[HSE06] B3N2P [Imm2], -1% biaxial strain in the (100) plane: computed E_g^dir = 1.733 eV
[HSE06] CuSn2 [Fm-3m]: formation energy = 0.07 eV per atom